Calculated properties

compound & space group & system & method & remark & result & observed \\
\hline
V2In & I4/mmm & -2% biaxial strain in the (001) plane & PET-MAD-S 1.6 (machine-learned potential) & - & wavenumber of the lowest-lying optical phonon at the Brillouin zone centre (negative if imaginary) 173.2 cm⁻¹ & - \\
Ga3B2Sb5 & Imm2 & - & GGA-PBEsol & - & formation energy from the elements 0.17 eV atom⁻¹ & - \\
Ni6Ga4MgAl & I4/mmm & - & MACE-MPA-0 (machine-learned potential) & - & elastic modulus C44 81.78 GPa; VRH Poisson's ratio 0.365; longitudinal wave velocity of the polycrystalline aggregate 5.168 km/s; polycrystalline transverse sound velocity 2.384 km/s; Debye temperature from elastic constants 343.5 K & - \\
Cu2BeCl4 & I-42m & at 16 gigapascals & HSE03 & - & calculated energy band gap 4.29 eV & - \\
HgCd2MgS4 & Pm & uniaxially strained by -2.4% along [001] & GGA-PBEsol & - & E_strain 2.019 meV atom⁻¹; uniaxial stress σ (positive in tension) -1.082 GPa & - \\
NiIrW2 & P4/mmm & - & r²SCAN & without LO-TO splitting & ω_max(Γ) 237 cm⁻¹ & - \\
BiK2LiCl6 & R3 & - & r²SCAN & without LO-TO splitting & ω_max(Γ) 269 cm⁻¹ & - \\
Cd3Mg5C4 & P-43m & - & HISS & - & calculated energy band gap 1.21 eV & - \\
ZnMg5S2Se2Te2 & P1 & - & PET-MAD-S 1.6 (machine-learned potential) & - & B_0 48 GPa & - \\
Ta2Si (ditantalum silicide) & I4/mcm & uniaxially strained by +2.4% along [100], zero transverse strain & HISS & - & calculated energy band gap 0.00 eV & unstrained Ta2Si (I4/mcm): band gap 0 eV (metallic, no gap) \\
Ni4AgSb & C2/m & - & GGA-PBEsol & - & formation energy from the elements 0.03 eV atom⁻¹ & - \\
InAl4PAs4 & R3m & +1% biaxial strain in the (0001) plane & r²SCAN & - & calculated energy band gap 1.28 eV & - \\